DFT results

V3GaC (Pm-3m)
functional: PET-OMat-S (machine-learned potential)
shear modulus (Hill average): 41.37 GPa
Young's modulus (Hill average): 115.5 GPa
elastic constant C11: 292.5 GPa
elastic constant C12: 130.2 GPa
elastic constant C44: 25.41 GPa
Poisson's ratio (Hill average): 0.396

MoFeIr₂ (P4/mmm)
functional: r2SCAN
volume: 13.5 Å³ per atom

Ag₂Ni (P3̄m1)
functional: PBEsol
density of states within about 0.2 eV of the Fermi level: 0.687 states/eV per atom
mean Fermi velocity: 4.422 10⁵ m/s
shear modulus (Hill average): 47.41 GPa
Young's modulus (Hill average): 128.2 GPa
elastic constant C11: 231.2 GPa
elastic constant C12: 114.0 GPa

FeCoPt₂Ni₂ (P6̄m2)
functional: SevenNet-l3i5 (machine-learned potential)
volume: 12.7 Å³ per atom

In₆N₂P₃Sb (Pm)
functional: MACE-MPA-0 (machine-learned potential)
energy of formation: 0.01 eV per atom

Cu₃BiSe₄ (P4̄3m)
functional: PBEsol
volume: 22.9 Å³ per atom

Li₂PbSnS₂Se₂ (P2), +0.75% biaxial strain in the (001) plane
functional: PBEsol
energy relative to the unstrained cell: 0.385 meV/atom
mean in-plane stress, positive in tension: 0.427 GPa

SrAg2Ga3 (P6/mmm)
functional: PBEsol
remark: without LO-TO splitting
top optical phonon: 203 cm⁻¹